Computed values

- Ti2Nb2C3 [#12]: DFT (PBEsol) average volume per atom 11.8 Å³ per atom
- ZnRuPt3 [#13], superlattice with 2/2 periodicity: SevenNet-0 (machine-learned potential) average volume per atom 15.1 Å³ per atom